Crystal & Case & Method & Remark & Initial-state ΔBE(In 1s) vs. the In mean in the defect-free film [eV] & Initial-state In 1s core-level binding energy shift relative to the same atom in the defect-free structure [eV] \\
\hline
amorphous In-Zn-O with In:Zn = 5:1 & In atom (bonded to 5 O; 2.43 Å from the defect) at an O vacancy with one H 3.7 Å away (charge -1; as H on metal; the missing O was bonded to 3 In; the metals nearest to the vacant site are In at 1.9 Å, In at 2.0 Å, In at 2.4 Å, In at 2.7 Å and Zn at 4.0 Å) & DFT-r2SCAN & not checked against measurements; a learned potential made the glass; the structure isn't a minimum in HSE06; it may ionize in a larger cell; metals trap two of the electrons, and in HSE06 such forms are almost never as stable as charge +1; without the cell's charged background, about 0.2 eV higher per unit of positive charge; with the core hole its sign may differ & 0.35 & 0.08 \\